First-principles data

DFT (LDA) run on orthorhombic In4NAs3 (Pmm2, orthorhombic) finished: average DOS within approximately ±0.2 eV of the Fermi level = 0.046 states/eV per atom
DFT (LDA) run on monoclinic SnMoS2Se2 (C2/m, monoclinic) finished: average DOS within approximately ±0.2 eV of the Fermi level = 0.498 states/eV per atom
DFT (LDA) run on HfN (P63/mmc), -2.25% uniaxial strain along [0001] finished: average DOS within approximately ±0.2 eV of the Fermi level = 0.240 states/eV per atom
DFT (r2SCAN) run on Ti6CSe2 (C2/m) finished: average DOS within approximately ±0.2 eV of the Fermi level = 0.669 states/eV per atom
DFT (r2SCAN) run on Mn2B (I4/mcm), +3% uniaxial strain along [100], other dimensions held finished: average DOS within approximately ±0.2 eV of the Fermi level = 0.802 states/eV per atom, energy relative to the unstrained structure = 12.72 meV atom⁻¹, σ_uniaxial (tensile > 0) = 15.69 GPa
hybrid DFT (HSE06) run on orthorhombic MnTe5 (Cmmm, orthorhombic) (remark: not the ground state) finished: average DOS within approximately ±0.2 eV of the Fermi level = 0.238 states/eV per atom, spin polarization near E_F = 23.33 %, maximum local spin moment = 4.314 μB
DFT (r2SCAN) run on orthorhombic Ru3ZrN4 (Cmmm, orthorhombic), at 6 GPa finished: average DOS within approximately ±0.2 eV of the Fermi level = 0.846 states/eV per atom
DFT (LDA) run on cubic MgSiCo2 (Fm-3m, cubic) finished: average DOS within approximately ±0.2 eV of the Fermi level = 0.516 states/eV per atom, average electron speed at the Fermi level = 2.915 10⁵ m/s
TASK run on Co2PdSi2 (P4/mbm), -2.4% biaxial strain in the (100) plane finished: average DOS within approximately ±0.2 eV of the Fermi level = 0.462 states/eV per atom
M06-SX run on tetragonal IrPb2O4 (I4/mmm, tetragonal) finished: average DOS within approximately ±0.2 eV of the Fermi level = 0.193 states/eV per atom
DFT (LDA) run on orthorhombic Mg3Ti5 (Cmmm, orthorhombic) finished: average DOS within approximately ±0.2 eV of the Fermi level = 1.549 states/eV per atom
DFT (PBEsol) run on Ir5CuAl4 (P4/mmm), -1.5% biaxial strain in the (001) plane, other dimensions held finished: average DOS within approximately ±0.2 eV of the Fermi level = 0.284 states/eV per atom, energy relative to the unstrained structure = 11.52 meV atom⁻¹, average in-plane stress (σ_xx + σ_yy)/2 (tensile > 0) = -9.254 GPa
DFT (r2SCAN) run on tetragonal Mo2Co4NbTa (P-4m2, tetragonal), +1% biaxial strain in the (001) plane finished: average DOS within approximately ±0.2 eV of the Fermi level = 1.298 states/eV per atom, energy relative to the unstrained structure = 1.371 meV atom⁻¹, average in-plane stress (σ_xx + σ_yy)/2 (tensile > 0) = 2.016 GPa
DFT (r2SCAN) run on rhombohedral ZnSnEu3Te5 (R3m, rhombohedral) (remark: doubtful: the average over energy may be far from the value at the Fermi level itself, and can even change the other way) finished: average DOS within approximately ±0.2 eV of the Fermi level = 0.917 states/eV per atom, spin polarization near E_F = 95.75 %
DFT (LDA) run on tetragonal Ta2TiGe2 (P4/mbm, tetragonal) finished: average DOS within approximately ±0.2 eV of the Fermi level = 0.353 states/eV per atom
DFT (r2SCAN) run on V2CO (P63/mmc) finished: average DOS within approximately ±0.2 eV of the Fermi level = 0.549 states/eV per atom
hybrid DFT (HSE06) run on trigonal NiFe2Mn3 (P3m1, trigonal) finished: average DOS within approximately ±0.2 eV of the Fermi level = 0.294 states/eV per atom, spin polarization near E_F = -16.96 %, maximum local spin moment = 4.203 μB
rev-vdW-DF2 run on tetragonal elemental sulfur (P41212, tetragonal), at 4 GPa (remark: doubtful) finished: average DOS within approximately ±0.2 eV of the Fermi level = 0.478 states/eV per atom
DFT (PBEsol) run on IrPd8 (I4/mmm), on the lattice of IrFe8 finished: average DOS within approximately ±0.2 eV of the Fermi level = 1.290 states/eV per atom
DFT (PBEsol) run on cubic Co2Np (Fd-3m, cubic), +0.75% biaxial strain in the (001) plane finished: average DOS within approximately ±0.2 eV of the Fermi level = 2.391 states/eV per atom, maximum local spin moment = 0.000 μB, energy relative to the unstrained structure = 5.009 meV atom⁻¹, average in-plane stress (σ_xx + σ_yy)/2 (tensile > 0) = 4.009 GPa [experiment: unstrained Co2Np (Laves phase, Fd-3m): ordered moment 0.5 μB (polycrystal, for Np, 5 K, field-induced ferromagnetic state above 25 kOe, neutron diffraction)]
BEEF-vdW run on monoclinic Sn2Cu2AgAu2 (C2/m, monoclinic), on the lattice of Au2AgCu2Ga2 finished: average DOS within approximately ±0.2 eV of the Fermi level = 0.256 states/eV per atom
hybrid DFT (HSE06) run on rhombohedral AgHg2RhMg4 (R-3m, rhombohedral) finished: average DOS within approximately ±0.2 eV of the Fermi level = 0.275 states/eV per atom
rSCAN run on monoclinic Ga4InP2N2Sb (Cm, monoclinic), at 7.5 GPa finished: average DOS within approximately ±0.2 eV of the Fermi level = 0.101 states/eV per atom
HISS run on MoAu8 (I4/mmm) finished: average DOS within approximately ±0.2 eV of the Fermi level = 0.291 states/eV per atom, spin polarization near E_F = -23.24 %, maximum local spin moment = 3.151 μB
rev-vdW-DF2 run on tetragonal Al4Ni3Ag (P4/mmm, tetragonal) finished: average DOS within approximately ±0.2 eV of the Fermi level = 0.333 states/eV per atom
DFT (PBEsol) run on cubic ZnCoRhTa (F-43m, cubic), +3.6% biaxial strain in the (110) plane, other dimensions held finished: average DOS within approximately ±0.2 eV of the Fermi level = 0.659 states/eV per atom, average electron speed at the Fermi level = 2.627 10⁵ m/s, spin polarization near E_F = 30.60 %, maximum local spin moment = 0.728 μB, spin-orbit-induced magnetic anisotropy energy (positive for an easy axis) = -0.018 meV atom⁻¹, magnetocrystalline anisotropy constant K (K > 0 for an easy axis) = -0.204 MJ/m³
LDA (VWN) run on Pd6NiGa (P4/mmm) finished: average DOS within approximately ±0.2 eV of the Fermi level = 1.511 states/eV per atom
DFT (r2SCAN) run on TaNi6Si (P4/mmm) finished: average DOS within approximately ±0.2 eV of the Fermi level = 0.484 states/eV per atom
DFT (r2SCAN) run on tetragonal In2CaAs (P4/mmm, tetragonal) finished: average DOS within approximately ±0.2 eV of the Fermi level = 0.358 states/eV per atom, average electron speed at the Fermi level = 8.469 10⁵ m/s
DFT (PBEsol) run on orthorhombic NiNb5 (Cmmm, orthorhombic), -1% uniaxial strain along [001] finished: average DOS within approximately ±0.2 eV of the Fermi level = 0.988 states/eV per atom, energy relative to the unstrained structure = 1.082 meV atom⁻¹, σ_uniaxial (tensile > 0) = -1.826 GPa
hybrid DFT (HSE06) run on tetragonal Al5Co2Ta (I4/mmm, tetragonal), at 6 GPa finished: average DOS within approximately ±0.2 eV of the Fermi level = 0.094 states/eV per atom, isotropic shear modulus μ (Hill approximation) = 134.2 GPa, Young's modulus E in the Hill approximation = 324.7 GPa, C11 = 361.8 GPa, C12 = 104.8 GPa, C13 = 107.5 GPa
BLYP run on monoclinic InCo3Fe2 (C2/m, monoclinic) finished: average DOS within approximately ±0.2 eV of the Fermi level = 0.858 states/eV per atom, spin polarization near E_F = -55.54 %, maximum local spin moment = 2.521 μB